Computed values

[rev-vdW-DF2] As_Al defect 4.4 Å beneath the Al/Ir-terminated (110) surface of IrAl (remark: this method missed its lab check on pure metals): substitution energy of As for Al (As referenced to gas-phase AsH3 minus 3/2 H2, Al to solid Al) = 2.61 eV
[binary-encounter-Bethe (BEB) theory on Hartree-Fock orbitals with an ωB97M-V threshold] gaseous La(iPr-fmd)2, name: bis(N,N'-diisopropylformamidinato)lanthanum (remark: not checked against measurements; Hartree-Fock's electronic state may differ from DFT's): electron-impact TICS at 50 eV = 46.2 Å², electron-impact TICS at 70 eV = 48.8 Å², electron-impact TICS at 100 eV = 47.4 Å², electron-impact TICS at 200 eV = 37.6 Å², electron-impact TICS at 500 eV = 22.0 Å², electron-impact TICS at 1000 eV = 13.3 Å²
[r2SCAN+rVV10] 4H-SiC(0001), with one OH on each top Si atom, after replacing 3.1 OH per nm² by F, reaction OH(surface) + HF(g) → F(surface) + H2O(g), 0.98 nm² cell (remark: this method missed its lab check on metals; on the hexagonally stacked one of this polytype's two terraces; the starting surface has a lower form): avg. reaction energy, zero to current coverage = -0.24 eV, average ΔE of reaction over the coverage range from 1.0 per nm² to the present coverage = -0.27 eV
[r2SCAN+rVV10] slab model of the orthorhombic Pbcn Hf0.5Zr0.5O2 (110) surface (free-standing, 4 cation layers), indexed on a 5.0 × 5.7 × 5.2 Å cell, Hf and Zr in alternate planes, bare (remark: this method missed its lab check): cation interlayer relaxation Δd_1,2 vs. bulk (counted from the surface inward, top and bottom averaged) = -0.5 %, cation interlayer relaxation Δd_2,3 vs. bulk (counted from the surface inward, top and bottom averaged) = -0.6 %
[PBEsol] anatase TiO2 with 2 La for Ti and 2 interstitial Li in 8 formula units, lowest arrangement found, stress-free, space group P-1, the ideal anatase cell's axes a ≤ b, single domain at 0 K and fixed strain (remark: the same calculation in r2SCAN+rVV10 missed its lab check; the anatase cell is partly reconstructed): static relative permittivity ε_r (lowest principal value) = 27.4, intermediate principal component of the diagonalized static dielectric tensor = 39.8, maximum principal static relative permittivity = 54.4
[r2SCAN on HSE06 geometries] β-silicon nitride, nearest-neighbor C(Si)–C(Si) pair, charge +1, spin 1/2, about Cs symmetry, nucleus: N with 1 C at 1.53 Å and 2 Si at 1.76 to 1.77 Å, 2.41 Å from the atom with the most spin, mean of 2 alike (remark: the sign means little, as η is near 1): ¹⁴N quadrupole coupling constant e²qQ/h = -3.96 MHz
[transition-state theory on rev-vdW-DF2//r2SCAN+rVV10] amorphous SiO2 with 4.1 OH/nm², reaction APTES → SiC9H23NO3(H)* (in which the surface's O-H bond parts, with what it took from the surface in brackets; APTES = (3-aminopropyl)triethoxysilane), 1.45 nm² cell, gas at 10 Pa (remark: this method missed its lab check on sticking probabilities; no saddle was found; one patch of a glass that a learned potential made; the product can fall back, so it assumes a further step that takes 1 s; the slab has a lower form): log10 of the net turnover frequency in s⁻¹ at 150 °C, neglecting competing reactions = 3.8, log10 of the net turnover frequency in s⁻¹ at 250 °C, neglecting competing reactions = -0.1, log10 of the net turnover frequency in s⁻¹ at 350 °C, neglecting competing reactions = -3.0, log10 of the net turnover frequency in s⁻¹ at 450 °C, neglecting competing reactions = -5.0
[harmonic transition-state theory on optB88-vdW//rev-vdW-DF2] the reaction Al(iPr-amd)Cl2* → Al(iPr-amd)Cl* + Cl* on Al-terminated θ-CuAl2(001), iPr-amd: N,N'-diisopropylacetamidinate (remark: the same calculation in rev-vdW-DF2 missed its lab check on barriers): log10 of the forward rate constant in s⁻¹ at 200 °C = 10.5, log10 of the forward rate constant in s⁻¹ at 300 °C = 11.0, log10 of the forward rate constant in s⁻¹ at 400 °C = 11.4, lg(k_rev/s⁻¹) at 300 °C, site-normalised, unit coverages = 6.6, log10 γ at 300 °C, γ = reaction probability per gas-surface collision = 0.0
[RPBE//rev-vdW-DF2] ruthenium monoboride (space group P-6m2) (remark: not checked against measurements): enthalpy of formation = -0.33 eV per atom
[a mean-field microkinetic model on RPBE//rev-vdW-DF2 (worse than guessing on published processes)] thermal ALD of Ir on Ir(111) from IrCp(CO)2, then H2, doses: 10 Pa for 2 s then 100 Pa for 10 s, with 5 s purges (remark: this model missed its lab check; the precursor already loosens a ligand as it lands; the model has no sink for the precursor's carbon, so any that stays limits growth; no growth of Ir, with solid C favoured; that may be false, as this functional puts deposition too far uphill): net number of Ir atoms deposited per unit area per cycle at 200 °C = 0.00 atoms/nm²
[r2SCAN] IGZO (space group P2/m), nearest-neighbor F(i)–Sn(Ga) pair, with its cations ordered, in its lowest form at each charge (remark: not checked against measurements): V_rel (q = 0) = 14.1 Å^3, rate of change of formation energy with (001) in-plane biaxial tensile strain at charge 0 = -192 meV/%, formation energy change per unit tensile strain under [100] uniaxial stress, defect charge 0 = -56 meV/%
[one-shot HSE06 on r2SCAN+rVV10 orbitals and geometries] freestanding (001)-oriented film of θ-phase Al2O3 (C2/m, 6 cation layers thick), indexed on a 11.8 × 2.9 × 5.6 Å cell, 2×1 cell, with 2 H2O taken up on each face per 34 Å² cell (remark: the same calculation in r2SCAN+rVV10 missed its lab check): specific surface energy (mean of both faces, relative to the crystal and free H2O at 0 K) = -0.19 J m-2, ΔE per adsorbed H2O with respect to the clean film (negative when adsorption is favored) = -2.713 eV
[RPBE//rev-vdW-DF2] dissociation of MoO2(NH2)Br* into MoO2Br* and NH2* on Mo/N-terminated β-Mo2N(001) (remark: this method puts whole depositions too far uphill): energy of reaction with all species adsorbed separately = 0.73 eV
[r2SCAN+rVV10//rev-vdW-DF2] SiBrCl3* → SiBrCl2* + Cl* on C49 TiSi2(021) (Si-terminated, a < c < b setting) (remark: not checked against measurements): energy of reaction with all species adsorbed separately = -1.32 eV
[harmonic transition-state theory on optB88-vdW//rev-vdW-DF2] the reaction CH2CHCH2O* → CH2CHCH2* + O* on Co(0001) (remark: the same calculation in rev-vdW-DF2 missed its lab check on barriers): log10 of the forward rate constant in s⁻¹ at 200 °C = 8.9, log10 of the forward rate constant in s⁻¹ at 300 °C = 9.6, log10 of the forward rate constant in s⁻¹ at 400 °C = 10.2, lg(k_rev/s⁻¹) at 300 °C, site-normalised, unit coverages = 2.3
[r2SCAN-D4//PBE0-D3(BJ)] gas-phase reaction NbCl4(OiPr) → NbCl4 + OiPr (remark: not checked against measurements): bond dissociation enthalpy at 298 K = 332.2 kJ mol⁻¹
[r2SCAN+rVV10] a 5-atom Mn cluster on bare GaN(10-10), lowest flat-lying form: shortest intracluster Mn–Mn distance = 2.61 angstrom, distance to the nearest surface N atom = 1.94 angstrom, net Bader charge of the cluster = 2.40 e, Σm_Hirshfeld over the cluster atoms (spin only) = 4.7 μ_B, metal–support adhesion energy of the whole cluster, with the free cluster held in its adsorbed shape (positive if bound) = 10.72 eV
[r2SCAN] C (space group Fd-3m), Fe migration by the interstitial mechanism, path: the lowest for long-range travel, charge 0 (remark: a rival form or path lies close; a doubtful electronic state; this method missed its lab check): migration barrier at a hydrostatic volumetric strain of -1.5% = 1.173 eV, migration barrier at a hydrostatic volumetric strain of +1.5% = 1.035 eV, lowest migration barrier over all orientations under -2% biaxial strain in the (001) plane = 1.227 eV, lowest migration barrier over all orientations under +2% biaxial strain in the (001) plane = 0.928 eV, minimum hopping barrier among orientations at ε = -1% under uniaxial stress σ ∥ [110] = 1.241 eV, minimum hopping barrier among orientations at ε = +1% under uniaxial stress σ ∥ [110] = 1.178 eV
[r2SCAN] amorphous indium zinc oxide with an atomic In:Zn ratio of 2:1, In atom (bonded to 5 O; 3.50 Å from the defect) at an O vacancy (charge +2; the missing O was bonded to 3 In; nearest metals In at 2.1 Å, In at 2.6 Å, In at 3.4 Å, In at 3.5 Å and In at 3.5 Å) (remark: such values missed their lab check, which had only other elements; a learned potential made the glass): ¹¹⁵In quadrupolar coupling constant C_Q = -206 MHz, electric field gradient asymmetry parameter = 0.24
[B2GP-PLYP-D3(BJ)//ωB97X-D3(BJ)] gas-phase dissociative electron attachment e⁻ + MoO2(NEt2) → MoO(NEt2) + O⁻ (remark: not checked against measurements): 0 K thermochemical threshold energy = 5.49 eV
[r2SCAN] amorphous gallium zinc oxide with an atomic Ga:Zn ratio of 1:1, O atom (bonded to 2 Ga and 2 Zn; 2.74 Å from the defect) at interstitial H (charge -1; as H on metal; nearest metals Zn at 1.7 Å, Zn at 1.8 Å, Ga at 2.5 Å, Zn at 3.1 Å and Ga at 3.3 Å) (remark: such values missed their lab check; a learned potential made the glass; usually not the lowest form at this charge; the sign means little, as η is near 1): C_Q (e²qQ/h) of ¹⁷O = 3.70 MHz, electric field gradient asymmetry parameter = 0.91
[CCSD(T)//ωB97X-D3(BJ)] gaseous Zn(O2CH)2, name: bis(formato)zinc (remark: not checked against measurements): IE_v = 11.57 eV, first adiabatic ionization energy (cation relaxes to a rearranged structure) = 10.67 eV, electron affinity (adiabatic, anion rearranged) = 0.61 eV, vertical detachment energy of the rearranged anion = 2.36 eV
[DD-PBE0] N_O defect in a-In-Ga-Zn-O with a cation ratio of In:Ga:Zn = 2:1:2, at an O site originally bonded to Zn at 1.96 Å, In at 2.10 Å, In at 2.18 Å, In at 2.33 Å (remark: a learned potential made the glass; not checked against measurements, and a related check on crystals missed; one site in one model; may include the glass's own relaxation; includes a lasting rearrangement of the glass): (1+/1-) thermodynamic transition level below the conduction band edge = 0.67 eV, (1+/1-) thermodynamic transition level above the valence band edge = 2.57 eV
[LAK on r2SCAN geometries] amorphous In-Ga-Zn oxide (In:Ga:Zn = 4:2:3), O atom (bonded to 1 In, 1 Ga and 2 Zn; 3.59 Å from the defect) at interstitial H (charge -1; as H on metal; nearest metals In at 1.8 Å, In at 2.0 Å, Ga at 2.1 Å, In at 2.6 Å and In at 3.5 Å) (remark: such values missed their lab check; a learned potential made the glass; usually not the lowest form at this charge): C_Q (e²qQ/h) of ¹⁷O = 2.64 MHz